Computed values

| Compound | Method | Remark | Dissociation energy at 0 K [eV] |
|---|---|---|---|
| gas-phase dissociation NbCl4(OiPr)⁻ → NbCl3(OiPr)⁻ + Cl | ωB97M-V//ωB97X-D3(BJ) | not checked against measurements | 4.11 |
| unimolecular decomposition of the isolated Cr(CO)₄(N₂) cation to Cr(CO)₄ + N₂⁺ | ωB97M-V//ωB97X-D3(BJ) | not checked against measurements; far from the other functionals; the double hybrid and the other functionals disagree; a ground state's spin is unsure | 9.83 |